Bi adatom on Ag(100) / r²SCAN+rVV10 / shortest interatomic distance to Ag at the equilibrium adsorption site (lowest in energy): 2.82 Å / vertical adatom height in the most favourable adsorption site, referenced to the clean surface's outermost atom: 1.89 Å / Bader charge at the lowest-energy site: 0.08 e / unsigned Hirshfeld spin moment of the adatom in its ground-state adsorption site: 0.00 μB